{"compound": "multilayer WS2 (N = 4 layers) in AbA/BcB/CaC/AbA registry", "system": "sites lettered from the bottom, anions in capitals, doped by two symmetric gates, carriers at 300 K, atoms held fixed", "method": "rev-vdW-DF2 with spin-orbit coupling", "remark": "not checked against measurements", "share of the carriers on layer 3 from the bottom with 1×10¹³ holes per cm²": 0.45, "share of the carriers on layer 4 from the bottom with 1×10¹³ holes per cm²": 0.20, "share of the carriers on layer 1 from the bottom with 0.3×10¹³ holes per cm²": 0.05, "share of the carriers on layer 2 from the bottom with 0.3×10¹³ holes per cm²": 0.28, "share of the carriers on layer 3 from the bottom with 0.3×10¹³ holes per cm²": 0.48, "share of the carriers on layer 4 from the bottom with 0.3×10¹³ holes per cm²": 0.20}